DFT results

trigonal Ga6Se5S (P3m1)
functional: M11
computed electronic band gap: 6.1 eV

Hg3SSeTe (P3m1)
functional: HSE06 hybrid DFT
computed electronic band gap: 0.0 eV

rhombohedral K4ZnSb2 (potassium zinc antimonide) (R-3m)
functional: DD-RSH-CAM
computed electronic band gap: 2.0 eV

SrZn2SiAs (I4mm)
functional: HSE12s
computed electronic band gap: 0.0 eV

BaAg2S2 (P-3m1)
functional: WC
computed electronic band gap: 0.8 eV

cubic Na2LiSb (sodium lithium antimonide) (F-43m)
functional: GW (G₀W₀@HSE06)
computed electronic band gap: 1.7 eV

monoclinic Al4S4TeSe (Cm)
functional: rVV10
computed electronic band gap: 0.9 eV

trigonal TiSi3C4 (P3m1)
functional: TM
computed electronic band gap: 1.0 eV